Calculated properties

When rhodium titanium telluride (RhTi2Te4) [C2/m, monoclinic] is calculated with r²SCAN, the mean Bader basin volume (Rh) is 17.8 Å³, the mean Bader basin volume (Ti) is 11.5 Å³ and the mean Bader basin volume (Te) is 31.2 Å³.
When HfZr2NiRh2Al3 [Amm2, orthorhombic] is calculated with r²SCAN, the mean Bader basin volume (Hf) is 14.0 Å³, the mean Bader basin volume (Zr) is 13.9 Å³, the mean Bader basin volume (Ni) is 24.6 Å³, the mean Bader basin volume (Rh) is 25.7 Å³ and the mean Bader basin volume (Al) is 10.5 Å³.
When intermetallic Y4PtGa12 [Im-3m, cubic] is calculated with r²SCAN, the mean Bader basin volume (Y) is 15.5 Å³, the mean Bader basin volume (Pt) is 24.3 Å³ and the mean Bader basin volume (Ga) is 19.0 Å³.
When NaPdO(AsO4) [C2/c, monoclinic] is calculated with r²SCAN, the mean Bader basin volume (Na) is 8.0 Å³, the mean Bader basin volume (Pd) is 11.0 Å³, the mean Bader basin volume (As) is 7.8 Å³ and the mean Bader basin volume (O) is 13.5 Å³.